DFT results

| Crystal | Space group | Case | Functional | Remark | Result |
|---|---|---|---|---|---|
| BN | F-43m | Be on B's site next to C on B's site, in its lowest form at each charge | HSE06 hybrid DFT | not checked against measurements | defect relaxation volume for q = 0 1.0 Å³; (dE_f/dε_∥)_min over orientations, (001) biaxial strain, tension positive, q = 0 -52 meV/%; biaxial strain coefficient of the defect formation energy ((001) plane, tensile positive), highest value over all orientations, charge state 0 -34 meV/%; strain sensitivity of the defect formation energy under [110] uniaxial tensile stress, signed minimum over orientations (q = 0) -32 meV/%; dE_f/dε for uniaxial stress ∥ [110] (ε > 0 in tension, q = 0, max. over orientations) -16 meV/% |
| amorphous phase of In-Ga-Zn-O with 2:1:1 cation stoichiometry | - | O atom (bonded to 1 In and 2 Ga; 3.16 Å from the defect) at an O vacancy holding one H (charge -1; as H on metal; the missing O was bonded to 3 In and 1 Zn; nearest metals Zn at 1.7 Å, In at 1.9 Å, In at 2.0 Å, In at 2.4 Å and Ga at 3.7 Å) | LAK on r2SCAN geometries | such values missed their lab check; a learned potential made the glass; it may ionize in a larger cell; metals trap two of the electrons, and in HSE06 such forms are almost never as stable as charge +1 | ¹⁷O quadrupole coupling C_Q (eQV_zz/h) 4.21 MHz |
| the gas-phase dissociative electron attachment e⁻ + MoCl5(OSiMe3) → MoCl4(OSiMe3)⁻ + Cl | - | - | ωB97M-V//ωB97X-D3(BJ) | not checked against measurements; far from the other functionals | reaction threshold energy from thermochemistry at 0 K -2.71 eV |
| bixbyite indium sesquioxide | Ia-3 | vanadium dopant on an In site, charge 0, spin 1, on the In site with 6 O at a mean 2.19 Å, about C2 symmetry, nucleus: In with 6 O at 2.18 to 2.22 Å, 3.8 Å from the atom with the most spin, mean of 2 alike | HSE06 hybrid DFT | the isotropic part lacks core polarization | isotropic hyperfine coupling constant a_iso for ¹¹⁵In 8.14 MHz; axial hyperfine parameter b for indium-115 (with A∥ = a + 2b) 0.46 MHz |
| elemental ruthenium (Ru) | P63/mmc | complex of an interstitial C atom and a substitutional S_Ru defect, supercell of 96 sites, d_pair = 1.77 Å, no host neighbors in common, CN(C–Ru) = 4 | r2SCAN meta-GGA | - | S off-site displacement 0.62 angstrom |
| magnesium monoxide (MgO) | - | Li–Ti complex (Li_Mg–Ti_Mg), lowest-energy configuration for each charge state | r2SCAN meta-GGA | not checked against measurements | defect relaxation volume for q = 0 0.6 Å³ |
| slab of AlN(10-10) with one OH adsorbed at each top-layer Al site and one H at each top-layer N site | - | etch step *Al + *NH2 + HCl(g) → *Al-Cl + NH3(g) (HCl turning NH2 into NH3; once the site has reacted with 1 HCl), lateral cell size: 0.93 nm² | r2SCAN+rVV10 | not checked against measurements; a barrierless path may exist; includes the relief of any strain from the step before; the path doesn't form the gaseous product; the surface is metastable, as it has a lower form | activation energy from the adsorbed state 3.01 eV; ΔE‡ measured from the separated reactants 2.52 eV |
| InAlP2 (P-4m2) doped with cadmium to 6.8×10²⁰ cm⁻³ (6.25% of the aluminum sites) | - | ordered alloy, periodically repeated neutral dopants, lattice constants fixed at the undoped r2SCAN values, no SOC | LAK on r2SCAN geometries | not checked against measurements | penetration of the Fermi level into the valence band 0.148 eV; conduction band edge energy measured from the Fermi level 2.451 eV |
| interstitial O atom near the interface of a HfSiO4 layer on Si(001) | - | 0.8 Å into the Si from interface 2, the lower (001) face of Si against HfSiO4, bonded to 2 Si at charge 0, bonded to 1 Hf + 1 Si at charge -2 | HSE06 hybrid DFT | one site in one model; includes a wider rearrangement of the stack; the defect moves or rebonds away from this site; its depth differs with its charge; this method missed its lab check | U_eff (q = -1) -2.58 eV |
| amorphous In-Zn-O with In:Zn = 2:1 | - | In atom (neighbours O at 2.10, 2.13, 2.16, 2.16, 2.22 and 2.54 Å; nearest metal In at 3.13 Å; 2.95 Å from the defect) at interstitial H (charge +1; as a hydroxyl; nearest metals In at 2.6 Å, Zn at 2.6 Å, In at 2.7 Å, In at 2.7 Å and In at 3.0 Å) | r2SCAN meta-GGA | such values missed their lab check, which had only other elements; a learned potential made the glass; includes a lasting rearrangement of the glass | C_Q (e²qQ/h) of ¹¹⁵In 252 MHz; EFG asymmetry parameter η 0.08 |
| bare monoclinic ZrO2(-111) | - | band of the skeletal bend at N bonded to two C and two Zr (mixed with the rock of CH3 bonded to N; the higher in wavenumber of 2 such; one mode per cell) at the reacting site after the step SiMe3(NMe2) → SiMe3* + NMe2*, 1.3 nm² cell | DFT (PBEsol) | such values missed their lab check in r2SCAN+rVV10; the product may have lower forms | harmonic vibrational frequency 516 cm⁻¹ |
| α-cristobalite SiO2(101) with 4.9 single silanols per nm² | - | etch step (*O)SiF3 + HCOOH(g) → *OH + SiF3(OCHO)(g) (HCOOH breaking the last Si-O back bond; once the site has reacted with 2 HF), 1.63 nm² cell | rev-vdW-DF2//r2SCAN+rVV10 | not checked against measurements | energy of adsorption before reaction (negative = favourable) -0.70 eV; ΔE (separated reactants → separated products) 0.49 eV; ΔE_r for the most favorable site identified (isolated reactants → isolated products) 0.41 eV; reaction energy before product desorption (relative to isolated reactants) -0.12 eV; desorption energy of the gas-phase product 0.62 eV |
| clean Ta(110) | - | ordered monolayer of the phosphonic acid C6H7O3P (R-PO(OH)2 → RPO3* + H2, R = phenyl) | BEEF-vdW on rev-vdW-DF2 geometries | not checked against measurements; a small difference, which magnifies errors | ΔE per added molecule (3.72 → 4.35 molecules/nm², ΔE < 0 favorable) -3.3 eV; ΔE per added molecule (4.35 → 5.21 molecules/nm², ΔE < 0 favorable) 0.1 eV |
| one Pt atom on free-standing single-layer trigonal-prismatic (1H) MoS2 with one top-face S vacancy, at 6% biaxial tensile strain | - | - | HSE06+rVV10 on r2SCAN+rVV10 geometries | the same calculation in r2SCAN+rVV10 missed its lab check | energy at the most stable site relative to an adatom on the pristine sheet -2.35 eV; energy of the penetration transition state referenced to the adatom on the pristine sheet -1.31 eV |
| Ta5N6 | P63/mcm | Au interstitial | RPBE on r2SCAN geometries | not checked against measurements | E_sol(Au) vs. bulk Au 5.97 eV |
| MgZn3Se4 | P-43m | Na dopant on a Mg site, ordered phase of the alloy, optimal growth conditions for incorporation, chemical potentials of -1.96 eV (Na) and -2.9 eV (Mg) relative to their elemental references | r2SCAN with HSE06 band edges | not checked against measurements | defect formation energy ΔH_D,q (q = -1, E_F = E_V) 1.93 eV; defect formation energy with E_F halfway between the VBM and CBM 0.61 eV |
| clean Ti(0001) | - | surface Ti atom (bonded to H and 9 Ti, and to 2 O and C of the adsorbate; 0.5 Å above the adsorbate-free surface's top heavy atom) beside reacted acetylacetone (enol) (split into C5H7O (on Ti), O (on Ti) and H (on Ti)), surface coverage 0.84 nm⁻² | PBEsol ΔSCF on r2SCAN+rVV10 geometries | its lab check passed, but had no case like this; other products may be lower | E_B(Ti 2p3/2) (E_F = 0, calibrated to one experimental line) 454.23 eV; Ti 2p3/2 chemical shift referenced to the substrate's own Ti 2p3/2 line 0.49 eV |
| interstitial H near the interface of amorphous HfO2 on monolayer WS2 | - | 0.4 Å into the monolayer WS2 from interface 2, bonded to 1 O at charge +1, bonded to 1 Hf at charge -1 | HSE06+D3(BJ) | one site in one model | closest-neighbor bond length of the H atom, to Hf, charge state -1 1.933 angstrom; partial charge of the hydrogen atom from intrinsic atomic orbitals, charge state -1 -0.37 e |
| amorphous In-Ga-O with In:Ga = 1:2 | - | O atom (bonded to 3 Ga; 2.59 Å from the defect) at an O vacancy holding one H (charge -1; as H on metal; the missing O was bonded to 1 In and 2 Ga; nearest metals Ga at 1.6 Å, In at 1.7 Å, Ga at 2.1 Å, Ga at 3.2 Å and Ga at 3.8 Å) | LAK on r2SCAN geometries | such values missed their lab check; a learned potential made the glass; metals trap two of the electrons, and in HSE06 such forms are almost never as stable as charge +1 | ¹⁷O quadrupole coupling C_Q (eQV_zz/h) 4.87 MHz |
| H/Si(100)-(2×1) with H-Si-Si-H dimers | - | etch step (*Si)2(*SiH)Si• + IF5(g) → (*Si)2(*SiH)SiF + IF4(g) (the dangling bond taking F from IF5), lateral cell size: 1.18 nm² | r2SCAN+rVV10 | not checked against measurements | energy of adsorption before reaction (negative = favourable) -0.34 eV |
| aqueous cleavage of the Si-Ge bond of Si(OH)-Ge at a corner of a ten-atom cage cut from silicon and capped with H, as on a (111) face, with Si elsewhere (a cluster model of SiGe) by water | - | 3 additional explicit water molecules, pure water, direct pathway without an adduct | ωB97M-V/SMD//B3LYP-D4 | this method missed its lab check | electronic complexation energy (reactant complex minus separated reactants) -34.6 kJ mol⁻¹; electronic energy of the first transition state relative to the separated reactants (Si-O forms, Si-Ge breaks and H transfer) 24.8 kJ/mol; electronic energy of the reaction intermediate (bond broken, new group bound to the centre) relative to the isolated reactants 22.4 kJ mol⁻¹; TS2 electronic energy (H transfer, vs. free reactants) 37.3 kJ mol⁻¹; electronic energy ΔE of the product complex referenced to the free reactants -87.1 kJ mol⁻¹ |
| trinickel silicide (Ni3Si) | Pm-3m | Au diffusion via vacancies, on the Ni sublattice, in a pair with one Ni vacancy | optB86b-vdW on r2SCAN geometries | the same calculation in r2SCAN missed its lab check; an upper bound | activation energy of diffusion at a fixed vacancy concentration 0.83 eV |
| CHOH* → COH* + H* on η2-CuAl(001) (Al/Cu-terminated, axis convention b < c < a) | - | - | rev-vdW-DF2 | this method missed its lab check | E_a from the adsorbed reactant 1.57 eV |
| antiferrodistortive strontium titanium oxide | - | F–Mg complex (F_O–Mg_Ti), 0 charge state, total spin 1/2, on the oxygen site whose 4 Sr and 2 Ti neighbors are on average 2.49 Å away, approximate point group C1 | DD-PBE0 on HSE06 geometries | this charge is never the stable one; some of the distortion may be the host's own | net spin magnetization summed over all F sites 0.00 electrons; net spin magnetization summed over all Mg sites 0.00 electrons; net spin magnetization summed over all O sites 1.07 electrons; net spin magnetization summed over all Sr sites -0.01 electrons; net spin magnetization summed over all Ti sites -0.05 electrons |